First-principles data

When a (100)-oriented ordered InP$_{0.5}$Sb$_{0.5}$ surface (C2) (4.4 Å thick) is calculated with HSE06, the E$_{surf}$ is 0.4 J/m².